An O atom (neighbours Ga at 1.85 Å (which has 4 O), Zn at 1.93 Å (4 O), In at 2.12 Å (4 O); 2.63 Å from the defect) at an O vacancy (charge +2; the missing O was bonded to 2 Ga; nearest metals Ga at 1.6 Å, Ga at 2.7 Å, Zn at 2.8 Å, Ga at 3.1 Å and In at 3.5 Å) in amorphous In-Ga-Zn oxide (In:Ga:Zn = 1:3:2) (1 eV broadening, energy scale calibrated to ZnO's measured peak) was studied in r2SCAN with a full core hole (remark: such values missed their lab check; a learned potential made the glass; includes a lasting rearrangement of the glass), where its O K-edge onset energy (σ = 0.25 Mb) equals 531.86 eV, its absorption-weighted mean photon energy ⟨E⟩ at the O K edge from 528 to 548 eV equals 538.44 eV, its O K-edge XANES peak energy (peak 1 of 3) equals 533.6 eV, its O K-edge XAS peak position (peak 2 of 3) equals 536.5 eV and its oxygen K-edge NEXAFS peak position (3rd peak out of 3) equals 542.2 eV.
Within r2SCAN with half a core hole, an O atom (of a hydroxyl; neighbours In at 2.17 Å (which has 6 O), In at 2.17 Å (6 O); H at 0.973 Å; 0.97 Å from the defect) at interstitial H (charge +1; as a hydroxyl; nearest metals In at 2.4 Å, In at 2.6 Å, Ga at 2.9 Å, Ga at 3.0 Å and Zn at 3.2 Å) in InGaZnO$_4$ (amorphous, low density, 5.24 g/cm³) (1 eV smearing, energy calibration from the experimental ZnO peak position) (remark: such values missed their lab check; a learned potential made the glass) is found to have an O K-edge onset energy (σ = 0.25 Mb) of 533.40 eV, an absorption-weighted mean photon energy ⟨E⟩ at the O K edge from 528 to 548 eV of 539.69 eV, an O K-edge XANES peak energy (peak 1 of 3) of 535.3 eV, an O K-edge XAS peak position (peak 2 of 3) of 537.2 eV and an oxygen K-edge NEXAFS peak position (3rd peak out of 3) of 541.3 eV.
Within r2SCAN with a full core hole, an O atom (neighbours Zn at 1.90 Å (which has 4 O), Zn at 1.98 Å (4 O), Zn at 2.22 Å (4 O), In at 2.32 Å (6 O)) in amorphous In-Zn mixed oxide with a molar In-to-Zn ratio of 1:2 (undefected host, quenched structure no. 7, broadening width 1 eV, energies corrected to reproduce the experimental peak in ZnO) (remark: such values missed their lab check; a learned potential made the glass) is found to have an O K-edge onset energy (σ = 0.25 Mb) of 531.58 eV, an absorption-weighted mean photon energy ⟨E⟩ at the O K edge from 528 to 548 eV of 538.28 eV, an O K-edge XANES peak energy (peak 1 of 3) of 533.5 eV, an O K-edge XAS peak position (peak 2 of 3) of 537.9 eV and an oxygen K-edge NEXAFS peak position (3rd peak out of 3) of 546.4 eV.
Within r2SCAN with half a core hole, a random O atom in amorphous In-Zn mixed oxide with a molar In-to-Zn ratio of 1:1 (defectless) (remark: such values missed their lab check; a learned potential made the glass) is found to have a mean O K-edge onset energy of the 13 sites coordinated by 3 In and 1 Zn (at a cross section of 0.25 Mb, 1 eV broadening, aligned to the experimental ZnO peak) of 531.39 eV, a site-averaged O K-edge XANES onset energy (6 sites with 4 In nearest neighbors, 0.25 Mb cross-section criterion, 1 eV broadening, energy scale aligned with the measured ZnO peak) of 531.10 eV, a mean O K-edge onset energy of the 8 sites coordinated by 1 In and 3 Zn (at a cross section of 0.25 Mb, 1 eV broadening, aligned to the experimental ZnO peak) of 531.88 eV, a center of gravity of the O K-edge absorption from 528 to 548 eV (mean of 56 sites, 1 eV broadening, energy scale calibrated to the measured ZnO peak) of 538.46 eV, a lowest of 56 site-resolved oxygen K-edge absorption centroids (taken from 528 to 548 eV, spectra broadened by 1 eV and calibrated to the experimental ZnO peak) of 537.55 eV and a highest of 56 site-resolved oxygen K-edge absorption centroids (taken from 528 to 548 eV, spectra broadened by 1 eV and calibrated to the experimental ZnO peak) of 538.99 eV.